First-principles data

- adsorbate-free α-quartz SiO₂(0001) closed by ≡Si-O-Si≡ bridges, band of the antisymmetric C-H stretch of CH3 bonded to N (the lower in wavenumber of 2 such; 2 modes per cell) at the reacting site after the step SiMe3(NMe2) → SiMe3* + NMe2*, 1.4 nm² cell: r2SCAN+rVV10 (remark: not checked against measurements; the product may have lower forms) integrated IR absorption intensity per cell, polarised along the surface normal 14 km/mol